Simulation summary

PaSe₄Br₆ (P1̄) was studied in r²SCAN+rVV10, where its heat of formation equals -0.86 eV per atom.

Within DFT (r2SCAN), ordered LaGa₀.₂₅Al₀.₇₅ (Pmm2) is found to have a magnetization M of 0.00 Bohr magnetons per atom.

Within DFT (r2SCAN), TaNiIrPt (I4̄m2) is found to have an EFG tensor eigenvalue Vzz for Pt of 10.4 ×10²¹ V/m² and an asymmetry parameter of the electric field gradient at Pt of 0.00.

RhSbTe (P2₁3) was studied in DFT (r2SCAN), where its polaron-renormalized electron effective mass equals 1.7 m0 and its polaron-renormalized hole effective mass equals 0.28 m0.

Within hybrid DFT (HSE06), La₇ReCl₁₂ (R3̄) is found to have a calculated VBM–CBM gap of 0.60 eV.

Within r²SCAN with HSE06 band edges, an O_N center in orthorhombic Ca₃AsN (at the chemical potential limit most favorable to the defect) (remark: further charges may be stable) is found to have an E_form (EF at midgap) of -0.30 eV.

AgZn₂F₅ (Cmcm) was studied in r²SCAN with spin–orbit coupling, where its intrinsic Seebeck coefficient at 900 K with DOS scattering equals -996 μV K⁻¹.

Holes in ZrGeTe (P4/nmm) was studied in HSE06 with spin–orbit coupling, where its thermopower S with 1e+18 carriers/cm³ at 300 K equals 1 μV K⁻¹, its thermopower S with 1e+19 carriers/cm³ at 300 K equals 1 μV K⁻¹ and its thermopower S with 1e+20 carriers/cm³ at 300 K equals 1 μV K⁻¹.

SiO₂ (I4̄3m) (T/K = 300) was studied in DFT (r2SCAN), where its lattice contribution to the thermal conductivity with 100 nm grains equals 2.6 W/m·K and its specific-heat-weighted anharmonic phonon linewidth in percent of frequency equals 3.0.

CaCoSi₄O₁₀ (Ccce) (T/K = 300) was studied in r²SCAN+U, where its lattice heat conductivity equals 1.8 W/m·K, its isotopically pure lattice thermal conductivity equals 1.8 W/m·K, its lattice contribution to the thermal conductivity with 100 nm grains equals 1.8 W/m·K, its phonon thermal diffusivity equals 0.88 mm²/s and its specific-heat-weighted anharmonic phonon linewidth in percent of frequency equals 3.8.

BaAuF₄ (I4/mcm) was studied in DFT (r2SCAN), where its Au quadrupolar coupling magnitude equals 36.7 MHz and its Au NQR frequency ν_NQR (highest line) equals 18.7 MHz.

Within r²SCAN with HSE06 band edges, Cl on O's site in CaGeO3 (I41/a) (site 16f at 0.07 0.33 0.03, in the growth that favours it most) is found to have an E_form (EF at midgap) of 1.15 eV.

Ba₃Si₆O₉N₄ (P3) was studied in DFT (r2SCAN) (remark: signs depend on the cell's orientation), where its electro-optic coefficient r11 equals 0.11 pm/V.

Electrons in the conduction band of ZnS (P3m1) was studied in HSE06 with spin–orbit coupling, where its thermopower S with 1e+18 carriers/cm³ at 900 K equals -431 μV K⁻¹, its thermopower S with 1e+19 carriers/cm³ at 900 K equals -239 μV K⁻¹ and its thermopower S with 1e+20 carriers/cm³ at 900 K equals -90 μV K⁻¹.

Within r²SCAN with HSE06 band edges, Hf on Sm's site in Sm(SeO3)Cl (Pnma) (in equilibrium with the phases into which the crystal would decompose) (remark: further charges may be stable) is found to have a defect formation energy at the valence band maximum (q = +1) of -1.01 eV.

C₂₀H₁₃N₃OS (P1̄) was studied in r²SCAN+rVV10, where its ⟨q_Bader⟩(H) equals 0.05 e.

Within r²SCAN with HSE06 band edges, a Nᵢ center in luzonite-type In₀.₂₅Ga₀.₇₅N (remark: further charges may be stable) is found to have a (3+/2+) level relative to the valence band maximum of 0.12 eV.

Na3NpI7 (Cm) was studied in hybrid DFT (HSE06), where its calculated 1L band gap equals 1.96 eV.

Within r²SCAN with spin–orbit coupling, SrCa₂LaCo (P4/mmm) is found to have a MAE/V of -0.069 MJ/m³ and a MAE of -0.079 meV per magnetic atom.

Ba₂RuH₆ (Fm3̄m) (T/K = 300) was studied in DFT (r2SCAN), where its percentage of the inverse lifetime of heat-carrying phonons due to four-phonon collisions equals 26 and its 100 × κC/(κP + κC) equals 3.

BaPtIn₃ (P4/nmm) was studied in DFT (r2SCAN), where its EFG tensor eigenvalue Vzz for Pt equals -6.96 ×10²¹ V/m² and its asymmetry parameter of the electric field gradient at Pt equals 0.00.

Ti₃MoIr (Cmcm) was studied in DFT (r2SCAN), where its Ir quadrupolar coupling magnitude equals 53.4 MHz and its Ir NQR frequency ν_NQR (highest line) equals 27.1 MHz.

Within DFT (r2SCAN), Rb2YbP2O7 (C2/c) is found to have an Yb 4f electron count per atom (filled states) of 13.9.

An Oᵢ center in orthorhombic BaTiO₃ was studied in r²SCAN with HSE06 band edges (remark: By its imaginary polar vibration the perfect crystal would distort at 0 K, and these numbers are for the undistorted form), where its (+/0) level relative to the valence band maximum equals 0.85 eV, its (+/0) level's depth below the conduction band minimum equals 2.90 eV, its (0/2-) level relative to the valence band maximum equals 2.66 eV and its (0/2-) level's depth below the conduction band minimum equals 1.08 eV.